Cr2CN (#12) by DFT-r2SCAN -> shear modulus 167 GPa, Young's modulus E 414 GPa
Lu6Co19Ru4 (#216) by DFT-r2SCAN -> shear modulus 56 GPa, Young's modulus E 151 GPa